r²SCAN gives LiMnSiO4 (space group Imma) a max. atomic moment of 3.23 μB, a magnetization of 0.00 T and an energy by which FM order is favored over the best competing order of -22 meV per magnetic atom.